{"compound": "aqueous species Ru(C2H7NO)(OH)(H2O)4⁺", "system": "octahedral, singlet, ligand bound by 1 amine N, protonated at alcohol O; ligand, in any protonation state: ethanolamine", "method": "B3LYP-D4/C-PCM with 12 explicit outer waters", "Ru–N(ligand amine) distance (mean) [Å]": 2.115, "mean bond length ⟨Ru–OH⟩ [Å]": 2.126, "mean Ru–O(water) bond distance [Å]": 2.182, "number of solute–outer water hydrogen bonds with the solute as donor": 8, "no. of H-bonds accepted from outer H₂O": 5}